{"formula": "Mg₂Zn₁₅Ga₂", "sg": "R3̄m, no. 166", "xc": "r2SCAN", "hyperbolic window width [eV]": 0.00, "average interband dielectric loss factor ε″ over the 800–2500 nm band": 92}
{"formula": "Y₂RhAgAl₄", "sg": "Amm2, no. 38", "xc": "r2SCAN", "hyperbolic window width [eV]": 0.00, "average interband dielectric loss factor ε″ over the 800–2500 nm band": 28}
{"formula": "NbVWMo₃", "sg": "P2₁/m, no. 11", "xc": "r2SCAN", "hyperbolic window width [eV]": 0.00, "average interband dielectric loss factor ε″ over the 800–2500 nm band": 40}
{"formula": "Pt₅InAs", "sg": "P4/mmm, no. 123", "xc": "r2SCAN", "hyperbolic window width [eV]": 0.00, "average interband dielectric loss factor ε″ over the 800–2500 nm band": 37}